Calculated properties

| compound | space group | theory | result |
|---|---|---|---|
| LaTaN₂ | Pnma | DFT (r2SCAN) | electrons per atom (filled shells, La 5d) 1.7; band centre from the Fermi level (filled shells, La 5d) -3.42 eV; electrons per atom (filled shells, La 4f) 0.2; band centre from the Fermi level (filled shells, La 4f) -2.69 eV; electrons per atom (filled shells, Ta 5d) 3.1; band centre from the Fermi level (filled shells, Ta 5d) -3.93 eV |
| Nb₂O₂(SO₄)₃ | Pna2₁ | hybrid DFT (HSE06) | computed least direct gap 4.78 eV; computed band gap with spin-orbit coupling 4.74 eV |
| Hf₃Mn₂In | P4/mmm | DFT (r2SCAN) | shear modulus 71.5 GPa; Young's modulus 184 GPa; Poisson ratio 0.28; density 11.9 g/cm³; hydrostatic bulk modulus 141 GPa; universal anisotropy index 0.23 |
| C10H20O2 | P21 | r2SCAN+rVV10 | mean Bader basin volume (C) 8.0 Å³; mean Bader basin volume (H) 6.5 Å³; mean Bader basin volume (O) 15.6 Å³ |
| TiCoAl2 | Cmcm | DFT (r2SCAN) | states at the Fermi level 0.53 per eV per atom |
| Sr₂Sb₂S₅ | P2₁/c | r2SCAN+rVV10 | electrons per atom (filled shells, Sb 5s) 1.8; band centre from the valence band top (filled shells, Sb 5s) -8.25 eV; electrons per atom (filled shells, Sb 5p) 2.5; electrons per atom (filled shells, S 3p) 5.0; band centre from the valence band top (filled shells, S 3p) -2.02 eV |
| TaFe₆P₄ | P6̄m2 | DFT (r2SCAN) | plasma frequency 1.00 eV; rms Fermi velocity 0.92 ×10⁵ m/s; resistivity times mean free path 48.9 ×10⁻¹⁶ Ω m²; lowest plasma frequency 0.95 eV; highest plasma frequency 1.03 eV; resistivity times mean free path along best axis 47.7 ×10⁻¹⁶ Ω m² |
| In₂As | P3̄m1 | r2SCAN+rVV10 | plasma frequency 5.73 eV; rms Fermi velocity 10.3 ×10⁵ m/s; resistivity times mean free path 16.8 ×10⁻¹⁶ Ω m²; lowest plasma frequency 4.85 eV; highest plasma frequency 6.12 eV; resistivity times mean free path along best axis 15.4 ×10⁻¹⁶ Ω m² |
| La2Pd3Ga2 | Cmcm | DFT (r2SCAN) | unscreened plasma energy of free electrons 2.91 eV; least unscreened plasma energy over polarisations 2.42 eV; lowest plasmon 12.55 eV; plasmonic quality −ε1/ε2 at 633 nm 0.14; sunlight absorbed by an opaque piece 43 %; daylight through a 10 nm film 30 % |
| AcCoRhO₆ | P312 | r2SCAN+U | energy above hull 73 meV/atom; density 6.80 g/cm³; formation energy with spin-orbit coupling -1.719 eV/atom |
| K3Sc3ZrS8 | R-3m | DFT (r2SCAN) | nearest neighbours (Zr–S) 2.59 Å; nearest neighbours (Sc–S) 2.60 Å; nearest neighbours (K–S) 3.15 Å |
| Mn₃Au₄ | I4/mmm | DFT (r2SCAN) | log moment slope with log volume 0.41; hydrostatic bulk modulus 116 GPa |
| CuZrNS | R3̄m | DFT (r2SCAN) | bulk over shear modulus 2.41; longitudinal sound speed 6.24 km/s; transverse sound speed 3.22 km/s; mean sound speed 3.61 km/s; Debye temperature 443 K; minimum lattice thermal conductivity 1.2 W/(m K) |
| LiInAl₂Cl₈ | P3̄m1 | r2SCAN+rVV10 | mean Bader basin volume (Li) 3.8 Å³; mean Bader basin volume (In) 31.3 Å³; mean Bader basin volume (Al) 4.5 Å³; mean Bader basin volume (Cl) 34.5 Å³ |
| scheelite-type NH₄TcO₄ | - | r2SCAN+rVV10 | mean Bader charge (N) -1.15 e; mean Bader charge (H) 0.50 e; mean Bader charge (Tc) 2.62 e; mean Bader charge (O) -0.87 e |
| phase Pi Al₃Si₂O₇(OH)₃ | - | DFT (r2SCAN) | mean Bader basin volume (Al) 3.2 Å³; mean Bader basin volume (H) 1.3 Å³; mean Bader basin volume (Si) 2.8 Å³; mean Bader basin volume (O) 13.5 Å³ |